Calculated properties

| formula | symmetry | method | result |
|---|---|---|---|
| hexagonal LaAgGa | P-6m2 | r2SCAN meta-GGA | unscreened Drude plasma energy 2.64 eV; minimum unscreened ħω_p over polarizations 2.48 eV; energy of the lowest-lying plasmon 12.08 eV; localized surface plasmon resonance quality factor −ε1/ε2 at 633 nm 0.20; percentage of solar radiation absorbed by an opaque slab 43 %; fraction of daylight transmitted by a 10-nm-thick film 25 % |
| orthorhombic Gd3Pd6Sb5 | Pmmn | r2SCAN meta-GGA | average Bader volume per Gd atom 18.4 Å^3; average Bader volume per Pd atom 20.1 Å^3; average Bader volume per Sb atom 24.1 Å^3 |